DFT results

DFT (PBEsol) gives Cd2PdIn (F-43m) a density of electronic states g(E) within roughly 0.2 eV on either side of the Fermi level of 0.247 states/eV per atom and an average Fermi velocity of 11.98 10⁵ m/s.

As measured, unstrained SiO2 (hexagonal, P3121) has a band gap of 8.9 eV (direct). HSE06@PBE predicts that low quartz (silicon(IV) oxide) ((0001) plane strained biaxially by +2.4%) has a theoretical band gap of 7.54 eV.